DFT results

compound  space group  lab value  theory  result
NaBO2  R-3c  refractive index = 1.461 (at 589 nm, least principal value)  r2SCAN shifted to the HSE06 gap  n(E ⊥ c) at 589 nm 1.58; n_c(589 nm) 1.48
Tl2HgNp3O12  C2/m  -  r2SCAN shifted to the HSE06 gap  n(589 nm) at 11° from the a axis 2.16; refractive index along the b axis at 589 nm 2.24; n(589 nm) at 40° from c 2.29
RaPbSi2O6  Cmcm  -  r2SCAN shifted to the HSE06 gap  n (E ∥ a, λ = 589 nm) 1.81; refractive index along the b axis at 589 nm 1.78; n_c(589 nm) 1.81
CsCuO2  Cmcm  -  r2SCAN shifted to the HSE06 gap  n (E ∥ a, λ = 589 nm) 1.61; refractive index along the b axis at 589 nm 1.96; n_c(589 nm) 2.20
Ag2GeSeS2  Cmc21  -  r2SCAN shifted to the HSE06 gap  n (E ∥ a, λ = 589 nm) 2.99; refractive index along the b axis at 589 nm 3.03; n_c(589 nm) 3.16
In2SnS4  Cmcm  -  r2SCAN shifted to the HSE06 gap  n (E ∥ a, λ = 589 nm) 4.35; refractive index along the b axis at 589 nm 3.51; n_c(589 nm) 3.81
Co(BC4N4)2·2H2O  C2  -  r2SCAN+rVV10 shifted to the HSE06 gap  n_c(589 nm) 1.56; refractive index along a* (λ = 589 nm) 1.58; refractive index along the b axis at 589 nm 1.59
Cd3In2Se3S3  R3  -  r2SCAN+rVV10 shifted to the HSE06 gap  n(E ⊥ c) at 589 nm 2.59; n_c(589 nm) 2.76
C11H21N3  Cc  -  r2SCAN+rVV10 shifted to the HSE06 gap  n(589 nm) at 26° from c 1.63; refractive index along the b axis at 589 nm 1.66; n(589 nm) at 29° from the a axis 1.72
alpha-La2WO6  -  -  r2SCAN shifted to the HSE06 gap  n (E ∥ a, λ = 589 nm) 2.12; refractive index along the b axis at 589 nm 2.11; n_c(589 nm) 2.11
RbNpPo2  R-3m  -  r2SCAN+rVV10 shifted to the HSE06 gap  n(E ⊥ c) at 589 nm 3.20; n_c(589 nm) 2.84
C16H14Ag2CuN6  C2/c  -  r2SCAN+rVV10 shifted to the HSE06 gap  n(589 nm) at 28° from the a axis 1.61; refractive index along the b axis at 589 nm 1.84; n(589 nm) at 46° from c 1.86
Nb2S2ICl  Imm2  -  r2SCAN shifted to the HSE06 gap  n (E ∥ a, λ = 589 nm) 4.52; refractive index along the b axis at 589 nm 2.80; n_c(589 nm) 2.98
CoCrF6  P-1  -  r2SCAN+U shifted to the HSE06 gap  principal refractive index at 589 nm (37° from b) 1.88; n(589 nm) at 23° from the a axis 1.95; n(589 nm) at 28° from c 2.01
AgHBr3  P-1  -  r2SCAN+rVV10 shifted to the HSE06 gap  n(589 nm) at 36° from the a axis 1.88; principal refractive index at 589 nm (44° from b) 2.06; n(589 nm) at 35° from c 2.84
Bi4GeTe6S  P-3m1  -  r2SCAN+rVV10 shifted to the HSE06 gap  n(E ⊥ c) at 589 nm 6.20; n_c(589 nm) 8.24